Calculated properties

## NaPrS2 (R-3m)
r2SCAN results
electric field gradient Vzz at Na: 0.012 ×10²¹ V/m²
electric field gradient asymmetry η at the sodium nucleus: 0.00
magnitude of the Na quadrupole coupling constant: 0.030 MHz
highest-frequency Na NQR line: 0.015 MHz
electric field gradient Vzz at S: -0.061 ×10²¹ V/m²
electric field gradient asymmetry η at the sulfur nucleus: 0.00

## Sr6Ca2Mn5Fe3O24 (P2)
r²SCAN+U results
electric field gradient Vzz at Ca: -1.12 ×10²¹ V/m²
electric field gradient asymmetry η at the calcium nucleus: 0.19
magnitude of the Ca quadrupole coupling constant: 1.11 MHz
highest-frequency Ca NQR line: 0.236 MHz

## TiMo2Ge6 (C222)
r2SCAN results
electric field gradient Vzz at Ti: -1.57 ×10²¹ V/m²
electric field gradient asymmetry η at the titanium nucleus: 0.20
magnitude of the Ti quadrupole coupling constant: 9.40 MHz
highest-frequency Ti NQR line: 2.01 MHz
electric field gradient Vzz at Mo: 1.14 ×10²¹ V/m²
electric field gradient asymmetry η at the molybdenum nucleus: 0.95

## HfTiCSb (P6_3mc)
r2SCAN results
electric field gradient Vzz at Hf: 9.36 ×10²¹ V/m²
electric field gradient asymmetry η at the hafnium nucleus: 0.00
magnitude of the Hf quadrupole coupling constant: 763 MHz
highest-frequency Hf NQR line: 163 MHz
electric field gradient Vzz at Ti: 1.06 ×10²¹ V/m²
electric field gradient asymmetry η at the titanium nucleus: 0.00

## CsOsTaO6 (Imma)
r2SCAN results
electric field gradient Vzz at Cs: -0.70 ×10²¹ V/m²
electric field gradient asymmetry η at the cesium nucleus: 0.34
magnitude of the Cs quadrupole coupling constant: 0.058 MHz
highest-frequency Cs NQR line: 0.012 MHz
electric field gradient Vzz at Ta: -13.5 ×10²¹ V/m²
electric field gradient asymmetry η at the tantalum nucleus: 0.74

## CaMg9Pt2 (I4_1/amd)
r2SCAN results
electric field gradient Vzz at Ca: -0.49 ×10²¹ V/m²
electric field gradient asymmetry η at the calcium nucleus: 0.00
magnitude of the Ca quadrupole coupling constant: 0.483 MHz
highest-frequency Ca NQR line: 0.103 MHz

## Ba2In3GaAl4 (P-4m2)
r2SCAN results
electric field gradient Vzz at Ba: 3.06 ×10²¹ V/m²
electric field gradient asymmetry η at the barium nucleus: 0.11
magnitude of the Ba quadrupole coupling constant: 17.5 MHz
highest-frequency Ba NQR line: 8.76 MHz
electric field gradient Vzz at Ga: -7.21 ×10²¹ V/m²
electric field gradient asymmetry η at the gallium nucleus: 0.00

## LiNiCl4 (P-1)
r²SCAN+U+rVV10 results
electric field gradient Vzz at Li: -0.032 ×10²¹ V/m²
electric field gradient asymmetry η at the lithium nucleus: 0.26
magnitude of the Li quadrupole coupling constant: 0.031 MHz
highest-frequency Li NQR line: 0.016 MHz
electric field gradient Vzz at Ni: 1.37 ×10²¹ V/m²
electric field gradient asymmetry η at the nickel nucleus: 0.89